a collision-limit estimate on ωB97M-V//PBE0-D3(BJ) gives the gas-phase reaction Al(NMe2)2(OH) → Al(NMe2)(OH) + NMe2 (remark: not checked against measurements) a log10 of the upper limit to the high-pressure-limit rate constant (s⁻¹) at 200 °C of -23.0, a log10 of the upper limit to the high-pressure-limit rate constant (s⁻¹) at 300 °C of -15.6 and a log10 of the upper limit to the high-pressure-limit rate constant (s⁻¹) at 400 °C of -10.4.
a collision-limit estimate on ωB97M-V//PBE0-D3(BJ) gives the gas-phase reaction Mg(dmamp)2 → Mg(dmamp) + dmamp (dmamp: 1-dimethylamino-2-methyl-2-propoxo) (remark: not checked against measurements) a log10 of the upper limit to the high-pressure-limit rate constant (s⁻¹) at 200 °C of -33.3, a log10 of the upper limit to the high-pressure-limit rate constant (s⁻¹) at 300 °C of -23.7 and a log10 of the upper limit to the high-pressure-limit rate constant (s⁻¹) at 400 °C of -16.9.